DFT results

formula, case, method, remark, result
amorphous SiO2 with 4.1×10¹⁴ OH/cm², "reaction O-H* + AlMe2(OiPr) → O-AlMe(OiPr)* + CH4 (AlMe2(OiPr) = isopropoxodimethylaluminium) at a full inhibitor layer of (dimethylamino)trimethylsilane (bound by SiMe3(NMe2) + H* → SiC3H9* + C2H7N; 2.8 per nm²), 1.45 nm² surface unit cell", rev-vdW-DF2//r2SCAN+rVV10, not checked against measurements; one patch of a glass that a learned potential made; the slab has a lower form, "transition-state energy (relative to the separated reactants) 0.50 eV; activation barrier (from the adsorbed state) 1.02 eV; shift of the transition-state energy by the inhibitor (inhibited less uninhibited surface, each at its best site) 1.52 eV; reaction energy (from the separated reactants to the adsorbed products) -1.93 eV; reaction energy (from the separated reactants to the separated products) -1.78 eV"
bare amorphous Al2O3, "reaction MoOCl4 → MoOCl3* + Cl*, 1.11 nm² cell", rev-vdW-DF2//r2SCAN+rVV10, r2SCAN+rVV10 missed its lab check on barriers; one patch of a glass that a learned potential made, transition-state energy (relative to the separated reactants) -1.24 eV
non-crystalline Si3N4 with 4.3 surface NH2 and 4.3 surface NH per square nanometer, "reaction [C5H9O2]* + HfCl4 → Cl* + [C5H9O2]HfCl3 at a full inhibitor layer of pivalic acid (bound by tBuCOOH + NH2* → C5H9O2* + NH3; 3.4 per nm²), less one molecule per cell,, 1.16 nm² surface unit cell", optB88-vdW//r2SCAN+rVV10, not checked against measurements; an unconfirmed saddle; its edge-sharing tetrahedra may be unusually reactive; one patch of a glass that a learned potential made; the slab has a lower form, transition-state energy (relative to the separated reactants) 0.46 eV; activation barrier (from the adsorbed state) 1.81 eV
amorphous HfO2 with 6.7 OH per nm², "reaction O-H* + HfCp2Cl2 → O-Hf(C5H5)2Cl* + HCl (HfCp2Cl2 = dichlorobis(cyclopentadienyl)hafnium) at a full inhibitor layer of acetylacetone (enol) (bound by Hacac + OH* → C5H7O2* + H2O; 3.3 per nm²), less one molecule per cell,, 1.19 nm² cell", optB88-vdW//r2SCAN+rVV10, "not checked against measurements; a higher saddle may lie on the way; from a constrained structure, not a true saddle; one patch of a glass that a learned potential made; the true top may be higher", "transition-state energy (relative to the separated reactants) 2.29 eV; activation barrier (from the adsorbed state) 3.14 eV; shift of the transition-state energy by the inhibitor (inhibited less uninhibited surface, each at its best site) 2.97 eV"